Crystal & System & Method & Remark & Initial-state Ga 1s core-level binding energy shift relative to the Ga average in the defect-free film [eV] & Defect-induced initial-state shift in the Ga 1s binding energy of the same atom [eV] \\
\hline
amorphous In-Ga oxide (In:Ga = 1:5) & Ga atom (bonded to 4 O; 2.65 Å from the defect) at interstitial H (charge -1; as a hydroxyl; nearest metals Ga at 2.3 Å, Ga at 2.7 Å, Ga at 2.7 Å, Ga at 2.7 Å and In at 2.8 Å) & r2SCAN & not checked against measurements; a learned potential made the glass; metals trap two of the electrons, and in HSE06 such forms are almost never as stable as charge +1; includes a lasting rearrangement of the glass; without the cell's charged background, about 0.2 eV higher per unit of positive charge; with the core hole its sign may differ & -0.04 & 0.07 \\
amorphous Ga-Zn-O with Ga:Zn = 2:1 & Ga atom (bonded to 4 O; 3.07 Å from the defect) at an O vacancy (charge 0; the missing O was bonded to 2 Ga and 1 Zn; nearest metals Ga at 1.4 Å, Ga at 1.5 Å, Zn at 2.1 Å, Zn at 3.1 Å and Ga at 3.1 Å) & r2SCAN & not checked against measurements; a learned potential made the glass; with the core hole its sign may differ & -0.21 & -0.01 \\
Ga$_2$O$_3$ with an amorphous structure & Ga atom (bonded to 4 O; to 5 O without the defect; 2.46 Å from the defect) at interstitial H (charge +1; as a hydroxyl; nearest metals Ga at 2.4 Å, Ga at 2.5 Å, Ga at 2.7 Å, Ga at 3.0 Å and Ga at 3.5 Å) & r2SCAN & not checked against measurements; a learned potential made the glass; includes a lasting rearrangement of the glass; without the cell's charged background, about 0.2 eV higher per unit of positive charge; with the core hole its sign may differ & -0.01 & 0.11 \\
amorphous phase of In-Ga-Zn-O with 3:2:1 cation stoichiometry & Ga atom (bonded to 5 O; 3.20 Å from the defect) at an O vacancy holding one H (charge +1; as H on metal; the missing O was bonded to 1 In, 1 Ga and 2 Zn; nearest metals Ga at 1.9 Å, Zn at 2.3 Å, In at 2.5 Å, Zn at 2.6 Å and Ga at 3.2 Å) & r2SCAN & not checked against measurements; a learned potential made the glass; includes a lasting rearrangement of the glass; without the cell's charged background, about 0.2 eV higher per unit of positive charge; with the core hole its sign may differ & 0.10 & 0.20 \\
amorphous phase of In-Ga-Zn-O with 1:4:1 cation stoichiometry & Ga atom (bonded to 4 O; 3.49 Å from the defect) at an O vacancy holding one H (charge -1; as H on metal; the missing O was bonded to 1 In, 1 Ga and 1 Zn; nearest metals Ga at 1.7 Å, In at 2.0 Å, Zn at 2.2 Å, Ga at 3.2 Å and Ga at 3.7 Å) & r2SCAN & not checked against measurements; a learned potential made the glass; metals trap two of the electrons, and in HSE06 such forms are almost never as stable as charge +1; without the cell's charged background, about 0.2 eV higher per unit of positive charge; with the core hole its sign may differ & 0.18 & 0.13 \\
amorphous Ga-Zn oxide (Ga:Zn = 5:1) & Ga atom (bonded to 4 O; 3.20 Å from the defect) at interstitial H (charge -1; as a hydroxyl; nearest metals Ga at 2.4 Å, Ga at 2.5 Å, Ga at 2.6 Å, Ga at 3.1 Å and Ga at 3.2 Å) & r2SCAN & not checked against measurements; a learned potential made the glass; metals trap two of the electrons; includes a lasting rearrangement of the glass; without the cell's charged background, about 0.2 eV higher per unit of positive charge; with the core hole its sign may differ & 0.26 & 0.10 \\
amorphous In-Ga-O with In:Ga = 2:1 & Ga atom (bonded to 5 O; 3.87 Å from the defect) at an O vacancy (charge 0; the missing O was bonded to 4 In; nearest metals In at 1.6 Å, In at 2.2 Å, In at 2.2 Å, In at 2.6 Å and In at 3.6 Å) & r2SCAN & not checked against measurements; a learned potential made the glass; with the core hole its sign may differ & -0.56 & 0.00 \\
amorphous In-Ga-O with In:Ga = 1:2 & Ga atom (bonded to 4 O; to 5 O without the defect; 2.03 Å from the defect) at an O vacancy (charge +2; the missing O was bonded to 1 In and 2 Ga; nearest metals Ga at 2.0 Å, Ga at 2.1 Å, In at 2.2 Å, Ga at 3.3 Å and Ga at 3.5 Å) & r2SCAN & not checked against measurements; a learned potential made the glass; without the cell's charged background, about 0.2 eV higher per unit of positive charge; with the core hole its sign may differ & 0.57 & 0.62 \\
amorphous phase of In-Ga-Zn-O with 3:1:1 cation stoichiometry & Ga atom (bonded to 4 O; to 5 O without the defect; 2.09 Å from the defect) at an O vacancy (charge +2; the missing O was bonded to 1 In and 2 Ga; nearest metals Ga at 2.1 Å, Ga at 2.2 Å, In at 2.8 Å, In at 3.4 Å and In at 3.5 Å) & r2SCAN & not checked against measurements; a learned potential made the glass; without the cell's charged background, about 0.2 eV higher per unit of positive charge; with the core hole its sign may differ & 0.06 & 0.33 \\
amorphous Ga-Zn-O with Ga:Zn = 1:1 & Ga atom (bonded to 4 O; 3.61 Å from the defect) at an O vacancy holding one H (charge +1; as H on metal; the missing O was bonded to 2 Ga and 1 Zn; nearest metals Zn at 1.9 Å, Ga at 2.0 Å, Ga at 3.1 Å, Zn at 3.3 Å and Zn at 3.5 Å) & r2SCAN & not checked against measurements; a learned potential made the glass; without the cell's charged background, about 0.2 eV higher per unit of positive charge; with the core hole its sign may differ & 0.25 & 0.04 \\